First-principles data

When an O atom (bonded to 1 In, 1 Ga and 1 Zn; to 1 In, 2 Ga and 1 Zn without the defect; 3.69 Å from the defect) at interstitial H (charge -1; as H on metal; nearest metals Zn at 1.6 Å, In at 1.8 Å, In at 3.4 Å, In at 3.4 Å and Zn at 3.4 Å) in amorphous InGaZnO4 (cooled at 3 K/ps) is calculated with DFT (r2SCAN) (remark: not checked against measurements; a learned potential made the glass; usually not the lowest form at this charge; includes a lasting rearrangement of the glass; without the cell's charged background, about 0.2 eV higher per unit of positive charge; with the core hole its sign may differ), the initial-state O 1s binding energy relative to the average for oxygen in the defect-free film is -0.46 eV and the ΔE_B(O 1s, initial state) with respect to the same site in the defect-free cell is -0.57 eV.
When an inhibitor layer of ethanol (bound by EtOH → C2H5O* + ½ H2) on clean Cu(111) surface (lateral cell area 1.48 nm², 0.7 molecules per square nanometre) is calculated with r2SCAN+rVV10, the mean O-Cu bond length to the surface is 1.99 angstrom, the mean net Bader charge of the largest adsorbed fragment per molecule is -0.58 e and the change in cell dipole moment relative to the uninhibited surface, positive with the positive end outward is 0.33 e Å.
We ran DFT (r2SCAN) on hydrogen interstitial (H_i) in a-In-Ga-Zn-O with In:Ga:Zn = 4:2:3 (total charge -1, hydroxyl O with neighbours Ga (1.95 Å) and Zn (2.08 Å), 1.83 Å between H and the next O) (remark: a learned potential made the glass; this method's wavenumbers just missed their lab check) and found that its O-H stretching frequency in the harmonic approximation is 3360 cm⁻¹, its bond length d(O-H) is 0.983 angstrom and its Bader net charge on hydrogen is 0.60 e.
We ran ωB97M-V//ωB97X-D3(BJ) on the gas-phase dissociation CuCp(C2Me2) → Cu(C2Me2) + Cp (C2Me2: 2-butyne) (remark: not checked against measurements) and found that its bond dissociation energy at 0 K is 3.54 eV.
When the gas-phase reaction CF3CHCHC(CF3)O → CF2CCHC(CF3)O + HF is calculated with PBE0-D3(BJ), the absolute value of the TS imaginary frequency is 1583 cm⁻¹, the d(C–H) at the transition state for the bond being cleaved is 1.322 angstrom, the d(C–F) at the transition state for the bond being cleaved is 2.039 angstrom and the F-H bond length in the transition state (forming bond) is 1.206 angstrom.
We ran dielectric-dependent range-separated hybrid r2SCAN on free-standing 1T-HfS2 monolayer with Mo at the Hf site (remark: such values missed their lab check) and found that its (+2/+1) charge transition level above the VBM is 0.28 eV, its (+2/+1) charge transition level below the CBM is 2.78 eV, its CTL (+2/+1) w.r.t. vacuum is -7.22 eV, its (+1/0) charge transition level above the VBM is 0.75 eV, its (+1/0) charge transition level below the CBM is 2.30 eV and its CTL (+1/0) w.r.t. vacuum is -6.74 eV.
We ran r2SCAN+rVV10//rev-vdW-DF2 on the elementary step CH3I* + * → CH3* + I* on Mo(110) (remark: not checked against measurements) and found that its ΔE_rxn (species adsorbed separately) is -2.47 eV.
We ran r2SCAN molecular dynamics on a recoiling Si atom in Si (Fd-3m) (bonded to 4 Si, 144-atom cell at 0 K, kicked along [-0.17 -0.23 1], 39° from pointing at a bonded neighbour, on a line that passes 1.5 Å from the Si atom 1.8 Å ahead) and found that its max. PKA displacement (E_PKA = 6.91 eV) is 1.28 angstrom, its max. PKA displacement (E_PKA = 9.95 eV) is 2.30 angstrom, its max. PKA displacement (E_PKA = 11.9 eV) is 3.01 angstrom, its max. PKA displacement (E_PKA = 14.3 eV) is 3.39 angstrom, its max. PKA displacement (E_PKA = 17.2 eV) is 3.68 angstrom and its max. PKA displacement (E_PKA = 18.8 eV) is 4.07 angstrom.
We ran DFT (r2SCAN) on a free-standing 3.11 nm thick (110) film of CuAl2 (copper dialuminide) (I4/mcm) (29 atomic layers, symmetric Al termination, as-cut d_12 = 1.35 Å to the subsurface Al layer, T = 300 K, I ∥ [1-1-1]) (remark: not checked against measurements) and found that its G_ball/W (ΔE_F = -0.2 eV) is 29.4 G₀/nm, its G_ball/W (ΔE_F = -0.1 eV) is 30.9 G₀/nm, its G_ball/W (ΔE_F = +0.1 eV) is 31.1 G₀/nm and its G_ball/W (ΔE_F = +0.2 eV) is 29.6 G₀/nm.
We ran B3LYP-D4/C-PCM on the third transition state in the aqueous cleavage of the Nb-O bond of NbO(OH)2-ONbO(OH)2 (a cluster model of Nb2O5) by H2O2 (keeping its O-O bond) (3 further explicit waters, etchant at 1 mol/L, a path on which the metal first binds the new group; at this point: Nb-O forms and H transfer) and found that its d(Nb–O) for the bond to the leaving group is 2.453 angstrom and its abs(ν_imag) is 534 cm⁻¹.
When one Hf atom on free-standing graphene with a six-atom hole (one ring) whose 6 rim atoms are replaced by N is calculated with HSE06+rVV10 on r2SCAN+rVV10 geometries (remark: the same calculation in r2SCAN+rVV10 missed its lab check), the E_ads at the most favorable site, referenced to the isolated atom, positive for binding is 7.88 eV and the relative energy of the deepest site (zero: adatom on pristine sheet) is -6.25 eV.
We ran r2SCAN-D4//ωB97X-D3(BJ) on the gas-phase dissociative ionization e⁻ + ZrCl2Br2 → ZrClBr2 + Cl⁺ + 2 e⁻ (remark: not checked against measurements) and found that its thermochemical onset at 0 K is 17.96 eV.
When a Si dangling bond with two C back-bonds and one N back-bond near the nitridated SiO2/4H-SiC(11-20) interface (0.6 Å into the 4H-SiC from interface 2, total charge 0, reaction: Si• + HF → Si-F + H) is calculated with r2SCAN + harmonic transition-state theory (remark: one path at one site in one model; only H's modes are counted; no tunnelling; not checked against measurements), the forward kinetic isotope effect, k_H/k_D, at 125 °C is 3.6, the forward kinetic isotope effect, k_H/k_D, at 400 °C is 2.3, the reverse H/D kinetic isotope effect at 125 °C is 0.9 and the reverse H/D kinetic isotope effect at 400 °C is 1.2.
When HfCl4 adsorbed on a full inhibitor layer of bis(dimethylamino)dimethylsilane (bound by SiMe2(NMe2)2 + H* → SiC4H12N* + C2H7N; 2.3 per nm²), less one molecule per cell, on hydroxylated monoclinic ZrO2(-111) with 4.5 bridging OH nm⁻² (1.33 nm² supercell) is calculated with optB88-vdW//r2SCAN+rVV10 (remark: not checked against measurements; includes a rearrangement of the surface), the molecular adsorption energy (negative if bound) is -3.03 eV.
We ran ωB97M-V without VV10//ωB97X-D3(BJ) on gaseous TeMe(SiH3) (name: methyl(silyl)tellurium) and found that its magnitude of the dipole moment is 1.10 D.
When the gas-phase dissociation MoO2(NEt2)⁻ → MoO(NEt2)⁻ + O is calculated with ωB97M-V//ωB97X-D3(BJ) (remark: not checked against measurements), the dissociation energy D_0 is 7.27 eV.
We ran r2SCAN-D4//ωB97X-D3(BJ) on the gas-phase dissociation AlMe2(OMe) → AlMe2 + OCH3 (remark: not checked against measurements) and found that its bond dissociation energy at 0 K is 4.71 eV.
When SiClCH3* on the Si-terminated RhSi(011) surface (MnP structure type, axes b < a < c) is calculated with rev-vdW-DF2 (remark: this method missed its lab check; some starts fell apart, so it may be short-lived), the ΔE_f [CH4(g)/SiH4(g)/HCl(g)/H2(g) reference] is -1.88 eV.
We ran ωB97M-V//ωB97X-D3(BJ) on F atom loss from gaseous InF3(thf) upon electron attachment to leave InF2(thf)⁻ as weakly associated fragments (thf: tetrahydrofuran) (remark: not checked against measurements) and found that its thermochemical onset at 0 K is 2.08 eV.
We ran DFT (r2SCAN) on O-deficient, Bi-doped monoclinic HfO2 (P21/c), 6.25% of cation sites holding Bi and 1.56% of O sites empty for charge neutrality (fully relaxed, single Hf30Bi2O63 SQS) (remark: not checked against measurements) and found that its computed band gap (counting any defect levels) is 2.89 eV.
When the gas-phase reaction MgCl(OH) → MgCl + OH is calculated with a collision-limit estimate on ωB97M(2)//PBE0-D3(BJ) (remark: not checked against measurements), the log10 of an upper bound on the high-pressure rate constant in s⁻¹ at 200 °C is -31.6, the log10 of an upper bound on the high-pressure rate constant in s⁻¹ at 300 °C is -23.1 and the log10 of an upper bound on the high-pressure rate constant in s⁻¹ at 400 °C is -17.2.
When 1T-titanium ditelluride (P-3m1) (relaxed using the r2SCAN functional) is calculated with r2SCAN+SOC + Boltzmann transport with a constant mean free path (remark: not checked against measurements; without dispersion, so weakly bound layers or chains may lie too far apart; the lattice has imaginary phonons at 295 K in one or more functionals), the three-axis average of the transverse orbital MR at a field-mean free path product of 100 T nm is 1.6 %, the three-axis average of the transverse orbital MR at a field-mean free path product of 1000 T nm is 57 %, the orbital Δρ_∥/ρ_0 averaged over three axes at Bℓ = 100 T·nm is 0.40 % and the orbital Δρ_∥/ρ_0 averaged over three axes at Bℓ = 1000 T·nm is 10 %.
We ran r2SCAN+rVV10//rev-vdW-DF2 on the elementary step NiCl2* + SiI3* → NiCl* + SiClI3* on Si-terminated NiSi2(111) (remark: this method puts whole depositions too far uphill) and found that its ΔE_rxn (species adsorbed separately) is 0.22 eV.
When the reaction [RuO3(OH)(H2O)]⁻(aq) ⇌ [RuO3(OH)2]²⁻(aq) + H⁺(aq) is calculated with r2SCAN-D4/SMD//B3LYP-D4 with no outer waters and a literature proton hydration energy (remark: the same calculation in ωB97M-V/SMD missed its lab check; the method's mean absolute error on like measurements is 4.0 log units), the negative base-10 logarithm of the acid dissociation constant at 25 °C is 11.2.